Calculated properties

NbK2SbO6 (space group Fm-3m) by PBE0@PBE => theoretical lowest direct bandgap 4.623 eV
GeSi2C3 (space group P3m1) by LDA => theoretical lowest direct bandgap 3.033 eV
YScO3 (space group R-3c) by HSE06 => theoretical lowest direct bandgap 4.974 eV
Y2LuLaO6 (space group P3m1) by PBE => theoretical lowest direct bandgap 4.171 eV
PbSnGeSi3N8 (space group Pm), +2% equibiaxial strain in (001) by HSE06@PBE => theoretical lowest direct bandgap 2.358 eV
HfSi4C5 (space group R3m) by PBEsol => theoretical lowest direct bandgap 1.236 eV
KCuH2Te2 (space group Pm) by PBE => theoretical lowest direct bandgap 0.940 eV
PbI2, 2D sheet by PBE0@PBE => theoretical lowest direct bandgap 4.297 eV
Sr2TiPbO6 (space group P4/mmm) by PBEsol => theoretical lowest direct bandgap 1.100 eV
BiPb2ScO6 (space group Amm2), lattice fixed to that of ScPb2TaO6 by HSE06 => theoretical lowest direct bandgap 0.973 eV
ordered InGa0.5Al0.5O3 (space group R3), -0.75% [1-100] uniaxial strain by PBEsol => theoretical lowest direct bandgap 2.159 eV
ordered BaI0.25Cl1.75 (space group Pm) by LDA => theoretical lowest direct bandgap 3.892 eV